First-principles data

* Ge, complex formed by N at a substitutional site and B at a substitutional site (N$_{Ge}$–B$_{Ge}$), experimental lattice constants, q = 0, C_3v point group: RPBE mean distance from N to 3 Ge neighbours (for the defect's N, 64-site cell, one k-point) 1.973 Å, mean distance from B to 3 Ge neighbours (for the defect's B, 64-site cell, one k-point) 2.063 Å